Calculated properties

Experiment gives Cu on MgO a work of adhesion of 1.92 J/m² ((100) face, solid metal particles, ultrahigh vacuum, adsorption calorimetry). When copper (001) in contact with magnesium oxide (110) (rock salt type) is calculated with r2SCAN+rVV10 (remark: this method failed a lab check: a work of adhesion's change between two substrates), the ideal work of separation is 1.83 J/m^2, the metal–substrate work of adhesion Wa (not exceeding 2σ_metal) is 1.83 J/m^2 and the contact angle is 95 deg.
We ran r2SCAN+rVV10 on a P4_2/mnm molybdenum dioxide (001)/Ia-3 lutetium oxide (100) junction (remark: this method failed a lab check: work of separation) and found that its ideal work of separation is 1.76 J/m^2.